crystal & case & functional & remark & result \\
\hline
CH$_{3}$NH on Al/Ni-terminated NiAl(110) & - & rev-vdW-DF2 & - & shortest N–Al bond length between adsorbate and surface 1.93 Å; shortest N–Ni bond length between adsorbate and surface 2.06 Å; d(C–H) in the adsorbate 1.10 Å; d(C–N) in the adsorbate 1.48 Å; d(N–H) in the adsorbate 1.03 Å \\
NH2 adsorbed on Al-terminated RuAl(100) & - & rev-vdW-DF2 & - & shortest N–Al bond length between adsorbate and surface 2.04 Å; d(N–H) in the adsorbate 1.03 Å \\
MeNH2 adsorbed on amorphous Al2O3 with 7.2 OH per nm² & coverage 0.90 per nm², intact & r2SCAN+rVV10 & one small patch, and a learned potential made the glass; the surface is metastable, as it has a lower form & shortest bond from adsorbate N to surface Al 2.03 Å; largest C-N bond length change upon adsorption 0.020 Å; largest C-H bond length change upon adsorption -0.009 Å; largest N-H bond length change upon adsorption 0.005 Å \\
atomic N adsorbed on bare Al(111) & coverage 0.91 per nm² & vdW-DF2 & - & shortest bond from adsorbate N to surface Al 1.85 Å \\
adsorbed NO on Al-terminated Al$_{3}$Ti(110) & - & rev-vdW-DF2 & - & shortest N–Al bond length between adsorbate and surface 1.90 Å; shortest N–Ti bond length between adsorbate and surface 2.06 Å; shortest O–Al bond length between adsorbate and surface 1.88 Å; shortest O–Ti bond length between adsorbate and surface 2.09 Å; d(N–O) in the adsorbate 1.47 Å \\
adsorbed NH on Al-terminated Al$_{3}$Ta(110) & - & rev-vdW-DF2 & - & shortest N–Al bond length between adsorbate and surface 1.86 Å; shortest N–Ta bond length between adsorbate and surface 2.38 Å; d(N–H) in the adsorbate 1.02 Å \\
adsorbed N atom on IrAl(110) with mixed Al–Ir termination & - & rev-vdW-DF2 & - & shortest N–Al bond length between adsorbate and surface 1.85 Å; shortest N–Ir bond length between adsorbate and surface 2.23 Å \\
NF$_{3}$ on clean AlN(10$\bar{1}$0) & coverage 1.08 per nm², intact & r2SCAN+rVV10 & at best metastable, as a reacted form is lower in r2SCAN+rVV10 & shortest bond from adsorbate N to surface Al 2.27 Å; largest F-N bond length change upon adsorption -0.018 Å \\
CH$_{3}$NH(ads) on Al-terminated CuAl$_{2}$(001), θ phase & - & rev-vdW-DF2 & - & shortest N–Al bond length between adsorbate and surface 1.99 Å; d(C–H) in the adsorbate 1.10 Å; d(C–N) in the adsorbate 1.49 Å; d(N–H) in the adsorbate 1.03 Å \\
Al(N(CH3)2)3Br adsorbed on Al/Sc-terminated Al3Sc(111) & - & rev-vdW-DF2 & - & shortest N–Al bond length between adsorbate and surface 2.11 Å; d(Al–Br) in the adsorbate 2.32 Å; d(Al–N) in the adsorbate 1.93 Å; d(C–N) in the adsorbate 1.49 Å \\